Computed values

C11H17F3N2O2 (P-1) was studied in r2SCAN+rVV10, where its Bader volume averaged over C sites equals 7.4 Å³, its Bader volume averaged over H sites equals 6.0 Å³, its Bader volume averaged over O sites equals 16.9 Å³, its Bader volume averaged over N sites equals 12.1 Å³ and its Bader volume averaged over F sites equals 15.4 Å³.
Al5Ba5Pb (P-6m2) was studied in r2SCAN meta-GGA, where its Bader volume averaged over Ba sites equals 31.2 Å³, its Bader volume averaged over Al sites equals 28.6 Å³ and its Bader volume averaged over Pb sites equals 61.6 Å³.
P4Rh2Sr (I4/mmm) was studied in r2SCAN meta-GGA, where its Bader volume averaged over Sr sites equals 18.8 Å³, its Bader volume averaged over Rh sites equals 19.3 Å³ and its Bader volume averaged over P sites equals 17.8 Å³.
Within r2SCAN+rVV10, CsNaTe3Zr (Cmcm) is found to have a Bader volume averaged over Cs sites of 45.2 Å³, a Bader volume averaged over Na sites of 10.2 Å³, a Bader volume averaged over Zr sites of 16.7 Å³ and a Bader volume averaged over Te sites of 56.0 Å³.